{"formula": "gas-phase dissociative ionization e⁻ + Mg(OH)(OMe) → Mg(OH)⁺ + OCH3 + 2 e⁻", "xc": "PBE0-D3(BJ)//ωB97X-D3(BJ)", "remark": "not checked against measurements", "reaction threshold energy from thermochemistry at 0 K [eV]": 11.30}
{"formula": "amorphous phase of InGaZnO₄ (270 K/ps quench)", "case": "In atom (bonded to 6 O at 2.06 to 2.49 Å), pristine structure from quench run 5", "xc": "r2SCAN with semicore states", "remark": "such values missed their lab check, which had only other elements; a learned potential made the glass", "¹¹⁵In NQCC (C_Q) [MHz]": -247}
{"formula": "F_i in a-In-Ga-Zn-O (In:Ga:Zn = 1:2:1)", "case": "at a site where it rests at charge -1 as a fluoride ion, with F bonded to Ga at 2.18 Å, In at 2.19 Å, Zn at 2.49 Å, Fermi level at the conduction band minimum, against ½F2", "xc": "HSE06 (relaxed in HSE06)", "remark": "a learned potential made the glass; not checked against measurements; one site in one model", "E_f (q = -1) [eV]": -3.07}
{"formula": "polar Pca2₁ phase of ZrO₂ with 6.25 cat.% Al and compensating vacancies on 1.56% of O sites", "case": "(111) film, -1% biaxial strain, one Zr₃₀Al₂O₆₃ SQS", "xc": "DFT-PBEsol", "remark": "not checked against measurements; the polar phase is strongly distorted", "lattice constant a [Å]": 5.226, "b-axis lattice parameter [Å]": 5.026, "lattice constant c [Å]": 5.037}
{"formula": "Si₃N₄", "case": "N PKA, β phase of Si₃N₄, site on a 3-fold axis coordinated by 3 Si, 182 atoms, T = 0 K, one 14.3 eV knock-on event directed about 3° from [-1010] and at 50° to a bond vector from the site, aimed 1.3 Å wide of the Si atom 1.1 Å ahead", "xc": "PBEsol on r2SCAN geometries", "remark": "not checked against measurements", "trajectory's peak potential energy above that of the defect-free crystal [eV]": 11.42}
{"formula": "surface reaction CHNC(CH₃)NC_ads → CH₃CNCH_ads + CN_ads over Ir(111)", "xc": "harmonic transition-state theory on r2SCAN+rVV10//rev-vdW-DF2", "remark": "the same calculation in rev-vdW-DF2 missed its lab check on barriers", "log10 of the rate constant of the forward reaction in s⁻¹ at 200 °C": -4.2, "log10 of the rate constant of the forward reaction in s⁻¹ at 300 °C": -1.1, "log10 of the rate constant of the forward reaction in s⁻¹ at 400 °C": 1.0, "300 °C reverse rate constant per site at unit coverages, log10(k/s⁻¹)": 6.6}
{"formula": "3-atom bismuth nucleus on the graphene surface", "case": "minimum-energy configuration found, non-reacted with the surface", "xc": "DFT-PBEsol", "remark": "the same calculation in r2SCAN+rVV10 missed its lab check", "E_b/n relative to isolated adatoms (positive = attractive) [eV]": 1.85, "energy cost of splitting off one atom as an isolated adatom [eV]": 2.47, "E_b/n relative to isolated gas-phase atoms (positive = bound) [eV]": 1.89}
{"formula": "wurtzite GaN with Li on 12.5% of the cation sites and Ti on 25% of the cation sites", "case": "stress-free, one quasi-random Ga30Ti12Li6N48 cell, single domain", "xc": "r2SCAN+rVV10", "remark": "not checked against measurements; functionals disagree widely", "piezoelectric coefficient e33 [C/m²]": 1.38}
{"formula": "dissociative electron attachment to gas-phase SiFClI yielding Cl⁻ and SiFI", "xc": "PBE0-D3(BJ)//ωB97X-D3(BJ)", "remark": "not checked against measurements", "reaction threshold energy from thermochemistry at 0 K [eV]": -0.52}
{"formula": "amorphous SiO2 with 4.1 OH per nm²", "case": "band of the bend of OH bonded to Si (mixed with the Si-O stretch of OH bonded to Si; the higher in wavenumber of 2 such; one mode per cell) at the reacting site before the step O-H* + O-HfCl3* → (O)2HfCl2* + HCl (earlier: HfCl4 binds at O-H and loses Cl as HCl), 1.5 nm² cell", "xc": "rev-vdW-DF2", "remark": "not checked against measurements; one small patch, and a learned potential made the glass", "infrared intensity per cell for polarization perpendicular to the surface [km/mol]": 6.3}
{"formula": "amorphous Ga-Zn oxide (Ga:Zn = 1:5)", "case": "Zn atom (bonded to 4 O; 3.76 Å from the defect) at an O vacancy holding one H (charge +1; as H on metal; the missing O was bonded to 4 Zn; nearest metals Zn at 1.8 Å, Zn at 1.9 Å, Zn at 1.9 Å, Zn at 2.7 Å and Ga at 3.8 Å)", "xc": "DFT-r2SCAN", "remark": "not checked against measurements; a learned potential made the glass; without the cell's charged background, about 0.2 eV higher per unit of positive charge; with the core hole its sign may differ", "initial-state ΔBE(Zn 1s) vs. the Zn mean in the defect-free film [eV]": 0.01, "ΔE_B(Zn 1s, initial state) with respect to the same site in the defect-free cell [eV]": 0.06}
{"formula": "TiN", "sg": "No. 225", "case": "V_Ti–Cl complex, Cl with 6 N and 4 Ti neighbors", "xc": "DFT-r2SCAN", "partial charge on chlorine from Bader analysis [e]": -0.53, "QTAIM atomic basin volume of Cl [Å^3]": 13.8}
{"formula": "amorphous oxide with a metal composition of In:Ga:Zn = 1:3:6", "case": "O atom (bonded to 1 Ga and 3 Zn at 1.87 to 2.14 Å), pristine structure from quench run 2", "xc": "r2SCAN with semicore states", "remark": "such values missed their lab check; a learned potential made the glass", "oxygen-17 quadrupolar coupling C_Q [MHz]": 2.26}
{"formula": "tungstenite (WS₂)", "sg": "No. 194", "case": "Mnᵢ defect", "xc": "r2SCAN+rVV10 with HSE06 band edges", "remark": "a lower state may be missing; less sure for a partly filled d or f shell; a charge may not be stable", "charge-state transition level (2+/1+) referenced to the VBM [eV]": 0.98, "charge-state transition level (2+/1+) under the CBM [eV]": 0.60, "charge-state transition level (1+/0) referenced to the VBM [eV]": 1.17, "charge-state transition level (1+/0) under the CBM [eV]": 0.41}
{"formula": "Si(111), with one H on each top Si atom", "case": "etch step (*Si)3SiF + HF(g) + HF(g) → (*Si)2SiF2 + *SiH + HF(g) (HF breaking the Si-Si back bond, with a second HF as the proton's relay), 1.15 nm² cell", "xc": "r2SCAN+rVV10", "remark": "this method missed its lab check on barriers", "E(TS) − E(adsorbed state) [eV]": 1.88, "transition state energy with respect to the separated reactants [eV]": 1.15, "energy barrier of the back reaction from the adsorbed products [eV]": 2.05}
{"formula": "polar orthorhombic (Pca21) Hf0.5Zr0.5O2 with La on 6.25% of the cation sites, Y on 6.25% of the cation sites and compensating vacancies on 3.12% of the O sites", "case": "stress-free, one quasi-random Hf14Zr14La2Y2O62 cell", "xc": "r2SCAN+rVV10", "effective CN of La": 7.1, "mean interatomic distance from La to its bonded neighbors [Å]": 2.414, "effective CN of Hf": 6.5, "mean interatomic distance from Hf to its bonded neighbors [Å]": 2.124, "effective CN of Zr": 6.6, "mean interatomic distance from Zr to its bonded neighbors [Å]": 2.145}